hexagonal TiOs3SiB [P-62m] was studied in r²SCAN, where its mass density equals 14.53 g cm⁻³, its E_compound − E_competing phases equals 74 meV/atom, its atomization energy per atom equals 7.15 eV per atom and its D(E_F) equals 0.38 per eV per atom. Within PBE, orthorhombic calcium magnesium silicide [Pnma] is found to have a mass density of 2.23 g cm⁻³, an E_compound − E_competing phases of -82 meV/atom, an atomization energy per atom of 3.10 eV per atom and a D(E_F) of 0.042 per eV per atom. rhombohedral NaMnCrF6 [R-3] was studied in PBE, where its calculated bandgap energy equals 1.69 eV. orthorhombic WReB2 [Amm2] was studied in r²SCAN, where its magnetic moment equals 0.00 μ_B/atom. Within r²SCAN, cubic La6Pb2CN [Fm-3m] is found to have a K_0 of 68 GPa. Within r²SCAN, orthorhombic TiCoGe [Pnma] is found to have a cell volume per atom of 13.7 Å³ per atom. Within PBE, MnOsAs [P-62m] is found to have a ΔH_f of 0.11 eV per atom. calcium chromite spinel was studied in r²SCAN, where its mass density equals 4.23 g cm⁻³, its E_compound − E_competing phases equals 69 meV/atom and its atomization energy per atom equals 5.57 eV per atom. When CaCr2O4 (phase not stated) is measured, the density is 4.8 g/cm³ (pycnometry).